| Compound | Symmetry | System | Functional | Remark | Result |
|---|---|---|---|---|---|
| Rh₄Pd₅ | I4/mmm | - | PET-OMat-S (machine-learned potential) | without LO-TO splitting | highest Γ-point phonon frequency 201 cm^-1 |
| Sc₂AgZn | Pmma | +0.5% biaxial strain parallel to (001) | r2SCAN | - | lattice parameter a 4.807 angstrom; cell parameter along the b axis 3.375 angstrom; c-axis lattice parameter 9.557 angstrom; mass per unit volume 5.636 g/cm³; nearest-neighbor distance averaged over all atoms 2.893 angstrom; minimum first-shell distance around Zn 2.860 angstrom |
| Zr₂Rh₄CoNi | Cmmm | - | r2SCAN | - | DOS within ~0.2 eV of E_F 0.876 states/eV per atom |
| MnFe₂Ga | P4/mmm | - | LDA | - | DOS within ~0.2 eV of E_F 0.880 states/eV per atom; Fermi velocity averaged over the Fermi surface 2.854 10⁵ m/s; near-E_F spin polarization 8.83 %; maximum site-projected spin moment 1.944 Bohr magnetons; magnetocrystalline anisotropy energy (positive for an easy axis) 0.008 meV per atom; magnetocrystalline anisotropy energy density (positive for an easy axis) 0.113 MJ/m³ |
| NiCo3Ag3Cu | P-4m2 | - | PBEsol | - | total magnetic moment per atom 0.68 μB per atom |
| SnCdTeSe | P4/mmm | at 1 GPa | HSE06 | - | calculated band gap 0.00 eV |
| Ag2Li2TiS4 | I-42m | - | PBEsol | - | calculated band gap 1.72 eV |
| ordered MoAs₀.₅P₀.₅ | Pmm2 | - | OFR2 | - | DOS within ~0.4 eV of E_F 0.445 states/eV per atom |